First-principles data

Calculations on Au on Hf's site in monoclinic HfO2 [P21/c] (charge -2, spin 1/2, about C1 symmetry, nucleus: Au with 4 O at 2.06 to 2.23 Å, part of the defect and with the most spin) with PBEsol on HSE06 geometries yield a Voronoi atomic spin population ρ of 0.486 electrons.
With r2SCAN+rVV10, we obtain for the reaction Cl* + H* → HCl(g) (recombinative desorption) at two bonded surface atoms (Si-Cl and Ge-H) on otherwise hydrogen-terminated Si(110) surface (1.25 nm² cell) a zero-point correction to the activation barrier of -0.07 eV and a zero-point energy correction to the reaction energy to the separated products of -0.08 eV.
With DFT (r2SCAN), we obtain for Zr5AgSb3 [P63/mcm] a lattice parameter a of 8.708 angstrom and a length of lattice vector c of 5.880 angstrom.
Calculations on the gas-phase dissociative electron attachment e⁻ + RhCp2 → RhCp + Cp⁻ with PBE0-D3(BJ)//ωB97X-D3(BJ) (remark: not checked against measurements) yield a thermochemical threshold E_th(0 K) of 1.98 eV.